| formula | space group | system | functional | remark | maximum zone-center phonon frequency (no LO-TO splitting) [1/cm] |
|---|---|---|---|---|---|
| CCl3F3Si | C2/m, no. 12 | 3 GPa | rVV10 | without LO-TO splitting | 1150 |
| Mg6W | Fm-3m, no. 225 | - | PET-OMAD-S (machine-learned potential) | without LO-TO splitting | 360 |
| TiHfAsP | P63mc, no. 186 | - | GGA-PBEsol | without LO-TO splitting | 404 |
| LaRuSi2 | Cmcm | - | SevenNet-l3i5 (machine-learned potential) | without LO-TO splitting | 383 |